* ordered Si<sub>2.5</sub>Sn<sub>0.5</sub>C<sub>2</sub> [No. 1]: GFN1-xTB (tight binding) N(E) within ~0.4 eV of E<sub>F</sub> 0.062 states/eV per atom
* Mg<sub>6</sub>SiGe<sub>2</sub> [No. 71]: DFT (PBEsol) lattice parameter along the a axis 4.492 angstrom, unit-cell edge length b 6.346 angstrom, unit-cell edge length c 13.46 angstrom
* MgGeTi₂O₆, two-dimensional structure: hybrid DFT (HSE06) (remark: doubtful: it includes the strain energy of another functional's geometry) enthalpy of mixing from the two-dimensional end members GeTiO<sub>3</sub> and MgTiO<sub>3</sub> of the same structure type -35.83 meV/atom
* ordered SnSe<sub>0.5</sub>S<sub>1.5</sub> [No. 166], arsenic atom occupying a sulfur lattice site, 1 out of 12: DFT (PBE) M<sub>tot</sub> per cell 1.002 μB, largest atomic spin magnetic moment 0.230 μB
* wurtzite indium(III) nitride [No. 186], germanium atom occupying a nitrogen lattice site, 1 out of 18: DFT (PBEsol) ΔE<sub>sub</sub> 2.98 eV
* TaN [P-3m1], C substituting for N, under -1.5% of biaxial strain in the (0001) plane, 1 in 18: DFT (PBEsol) lattice parameter along the a axis 2.849 angstrom, unit-cell edge length c 5.897 angstrom, mean distance between the dopant and its 6 nearest neighbours 2.208 angstrom, change in cell volume per atom -0.018 %
* copper, slab cut parallel to the (001) plane, ca. 11 Å thick, outermost copper exchanged for palladium: WC N(E) within ~0.2 eV of E<sub>F</sub> 0.531 states/eV per atom
* cobalt aluminide, slab cut parallel to the (001) plane, approximately 12 Å thick, indexed in the ordered unit cell, with Si on the outermost Al sites: DFT (PBEsol) N(E) within ~0.2 eV of E<sub>F</sub> 0.824 states/eV per atom, electron spin polarization in an energy window around E<sub>F</sub> -21.45 %, largest atomic spin magnetic moment 0.458 μB
* ordered SnSe<sub>1.5</sub>S<sub>0.5</sub>, 2D slab: hybrid DFT (HSE06) (remark: doubtful: it includes the strain energy of another functional's geometry) enthalpy of mixing from the two-dimensional end members SnS<sub>2</sub> and SnSe<sub>2</sub> of the same structure type 5.034 meV/atom
* ZrW<sub>2</sub> [No. 227], niobium atom occupying a tungsten lattice site, 1 out of 16: DFT (r2SCAN) lattice parameter along the a axis 7.648 angstrom, mean distance between the dopant and its 6 nearest neighbours 2.726 angstrom, change in cell volume per atom 0.498 %
* HfZr3O8 [Pmm2]: DFT (PBE) lattice parameter along the a axis 3.616 angstrom, unit-cell edge length b 7.229 angstrom, unit-cell edge length c 5.271 angstrom
* ordered In<sub>0.5</sub>Al<sub>0.5</sub>N(11-20) surface [No. 156], film 8.3 angstroms in thickness: DFT (PBEsol) electron affinity (EA) 4.35 eV
* InGaSSe [No. 160]: PBE+D3(BJ) E<sub>form</sub> -0.56 eV atom⁻¹
* rutile VO2 [P42/mnm], (100) surface, 11.3 Å film: DFT (PBEsol) electron work function 5.67 eV; vs expt.: VO2 (P21/c): work function 4.81 eV
* Fe<sub>3</sub>Co<sub>2</sub>Ni(11-20) surface [No. 164], film 6.0 angstroms in thickness: DFT (PBE) computed energy gap 0.00 eV
* ilmenite-type magnesium metastannate [No. 148]: DFT (PBEsol) mean atomic volume 11.6 Å^3/atom
* CdBiS2I [C2/m]: DFT (r2SCAN) D<sub>calc</sub> 6.181 g/cc, mean NN distance 2.682 angstrom, lattice parameter along the a axis 13.44 angstrom, unit-cell edge length b 4.112 angstrom, unit-cell edge length c 9.977 angstrom, angle β between the conventional lattice vectors a and c 92.84 °
* scheelite strontium tungstate [No. 88]: DFT (PBEsol) mean atomic volume 14.4 Å^3/atom
* SnSi3Ge4 [P-43m], Ga substituting for Sn, 1 in 4: SevenNet-l3i5 (machine-learned potential) ΔE<sub>sub</sub> -0.09 eV
* zinc-blende gallium(III) arsenide(110) surface, film 12.1 angstroms in thickness: DFT (r2SCAN) computed direct gap E<sub>g</sub>,dir 1.410 eV; vs expt.: bulk GaAs (F-43m): band gap 1.42 eV (298 K, direct)
* ZnCdSi<sub>2</sub>O<sub>6</sub> [No. 8]: DFT (PBEsol) average electron effective mass 0.31 m_0
* Li<sub>4</sub>BaSe<sub>2</sub>I<sub>2</sub> [No. 123], chlorine atom occupying a selenium lattice site, 12.5% Cl doping: DFT (PBEsol) (remark: doubtful) M<sub>tot</sub> per cell 0.015 μB, largest atomic spin magnetic moment 0.001 μB
* NaScSTe(11-20) surface [No. 160], film 6.0 angstroms in thickness: DFT (PBEsol) electron affinity (EA) 3.54 eV
* corundum-type vanadium trioxide [No. 167], neutral oxygen vacancy, 40-atom supercell, V-rich conditions: DFT (PBE) formation energy E<sub>f</sub> 1.30 eV